Simulation summary

SevenNet-l3i5 (machine-learned potential) predicts that hexagonal PtPdSi (P-62m, hexagonal) has a formation energy from the elements of -0.70 eV per atom. DFT (PBEsol) predicts that rhombohedral In2PAs (R3m, rhombohedral) (remark: doubtful: it includes the strain energy of another functional's geometry) has a formation energy from the elements of -0.20 eV per atom. MACE-MPA-0 (machine-learned potential) predicts that monoclinic Au5Cu3Sn8 (C2/m, monoclinic) has a formation energy from the elements of -0.13 eV per atom. SevenNet-l3i5 (machine-learned potential) predicts that Sn3N4 (P31c) has a formation energy from the elements of 0.27 eV per atom.